## FeSeS [P2₁3], (001) face, 5.5 Å film
GGA-PBEsol results
surface energy γ: 1.17 J m-2